Calculated properties

Within transition-state theory on rev-vdW-DF2//r²SCAN+rVV10, the reaction O-H* + SiH(NMe2)3 → O-Si(NMe2)3* + H2 (SiH(NMe2)3 = tris(dimethylamino)silane) on methylated amorphous SiO2 (a model of SiOCH), with 2.8 Si-CH3 and 1.4 OH per nm² (1.45 nm² cell, gas at 10 Pa) (remark: this method missed its lab check on sticking probabilities; one patch of a glass that a learned potential made; the slab may have a lower form; with estimated vibrations) is found to have a lg(r_net / s⁻¹) per site, competing pathways excluded, T = 150 °C of -14.7, a lg(r_net / s⁻¹) per site, competing pathways excluded, T = 250 °C of -12.5, a lg(r_net / s⁻¹) per site, competing pathways excluded, T = 350 °C of -11.0 and a lg(r_net / s⁻¹) per site, competing pathways excluded, T = 450 °C of -9.9. The reaction O-H* + RuO4 → O-RuO3(OH)* on a-Al2O3 with an OH site density of 7.2 sites/nm² (10 Pa gas pressure, 1.11 nm² cell) was studied in transition-state theory on r²SCAN+rVV10 (remark: this method missed its lab check on sticking probabilities; includes a surface proton's move; one patch of a glass that a learned potential made; other bonds change too; the product can fall back, so it assumes a further step that takes 1 s; the slab has a lower form; with estimated vibrations), where its lg(r_net / s⁻¹) per site, competing pathways excluded, T = 150 °C equals -13.7, its lg(r_net / s⁻¹) per site, competing pathways excluded, T = 250 °C equals -13.7, its lg(r_net / s⁻¹) per site, competing pathways excluded, T = 350 °C equals -13.7 and its lg(r_net / s⁻¹) per site, competing pathways excluded, T = 450 °C equals -13.7. Within transition-state theory on optB88-vdW//r²SCAN+rVV10, the reaction C2H3O2* + H2O → AcOH + OH* at a full inhibitor layer of acetic acid (bound by AcOH → C2H3O2* + ½ H2; 7.6 per nm²) on clean Ru(0001) surface (10 Pa gas pressure, 1.57 nm² cell) (remark: r2SCAN+rVV10 missed its lab check on layers' densities and losses; includes a rearrangement of the surface) is found to have a lg(r_net / s⁻¹) per site, competing pathways excluded, T = 150 °C of -10.8, a lg(r_net / s⁻¹) per site, competing pathways excluded, T = 250 °C of -7.5, a lg(r_net / s⁻¹) per site, competing pathways excluded, T = 350 °C of -5.5 and a lg(r_net / s⁻¹) per site, competing pathways excluded, T = 450 °C of -4.4. Within transition-state theory on rev-vdW-DF2//r²SCAN+rVV10, the reaction Hf(OtBu)4 → C16H35HfO4* + H* (by C-H scission; Hf(OtBu)4 = tetrakis(tert-butoxo)hafnium) at a full inhibitor layer of acetylacetone (enol) (bound by Hacac → C5H7O2* + ½ H2; 2.7 per nm²), less one molecule per cell, on clean W(110) surface (10 Pa gas pressure, 1.48 nm² cell) (remark: not checked against measurements; assumes that the H is carried off; its electronic state is in doubt; with estimated vibrations) is found to have a lg(r_net / s⁻¹) per site, competing pathways excluded, T = 150 °C of -2.5, a lg(r_net / s⁻¹) per site, competing pathways excluded, T = 250 °C of -3.5 and a lg(r_net / s⁻¹) per site, competing pathways excluded, T = 350 °C of -4.1. The reaction O-H* + MoCl5 → O-MoCl4* + HCl at a full inhibitor layer of butanethiol (bound by BuSH + OH* → C4H9S* + H2O; 3.3 per nm²), less one molecule per cell, on a-HfO2 with an OH site density of 6.7 sites/nm² (10 Pa gas pressure, 1.19 nm² cell) was studied in transition-state theory on HSE06-D3(BJ)//r²SCAN+rVV10 (remark: not checked against measurements; one patch of a glass that a learned potential made; with estimated vibrations), where its lg(r_net / s⁻¹) per site, competing pathways excluded, T = 250 °C equals 4.1, its lg(r_net / s⁻¹) per site, competing pathways excluded, T = 400 °C equals 4.1 and its lg(r_net / s⁻¹) per site, competing pathways excluded, T = 550 °C equals 4.0. The reaction N-H* + ZrCp(NMe2)3 → N-Zr(NMe2)3* + CpH (ZrCp(NMe2)3 = (cyclopentadienyl)tris(dimethylamido)zirconium) on amorphous Si3N4 film surface with NH2 and NH site densities of 4.3 and 4.3 nm⁻², respectively (10 Pa gas pressure, 1.16 nm² cell) was studied in transition-state theory on rev-vdW-DF2//r²SCAN+rVV10 (remark: this method missed its lab check on sticking probabilities; includes a surface proton's move; its edge-sharing tetrahedra may be unusually reactive; one patch of a glass that a learned potential made; the slab has a lower form; with estimated vibrations), where its lg(r_net / s⁻¹) per site, competing pathways excluded, T = 150 °C equals -9.9, its lg(r_net / s⁻¹) per site, competing pathways excluded, T = 250 °C equals -8.8, its lg(r_net / s⁻¹) per site, competing pathways excluded, T = 350 °C equals -8.1 and its lg(r_net / s⁻¹) per site, competing pathways excluded, T = 450 °C equals -7.5. Within transition-state theory on optB88-vdW//r²SCAN+rVV10, the reaction Mo(CO)6 → Mo(CO)6* (between the inhibitors) at a full inhibitor layer of C6H6 (bound by C6H6 → C6H5* + ½ H2; 2.6 per nm²) on clean Mo(110) surface (10 Pa gas pressure, 1.54 nm² cell) (remark: not checked against measurements; from a constrained structure, not a true saddle; the inhibitors move aside, over an unknown barrier; the top may be a constrained point on the way into the layer; with estimated vibrations) is found to have a lg(r_net / s⁻¹) per site, competing pathways excluded, T = 150 °C of -2.6, a lg(r_net / s⁻¹) per site, competing pathways excluded, T = 250 °C of -2.5 and a lg(r_net / s⁻¹) per site, competing pathways excluded, T = 350 °C of -2.3.